α-cristobalite SiO2(101) with 4.9 single silanols per nm², band of the O-H stretch of OH bonded to Hf (the 2nd highest in wavenumber of 3 such; one mode per cell) at the reacting site after the step O-HfCl(OH)2* + H2O → O-Hf(OH)3* + HCl (earlier: HfCl4 binds at O-H and loses Cl as HCl, then H2O replaces the grafted group's Cl with OH, releasing HCl (twice)), 1.6 nm² cell by rev-vdW-DF2 (remark: such values missed their lab check in r2SCAN+rVV10; the product may have lower forms) → ν̃_harm 3728 cm^-1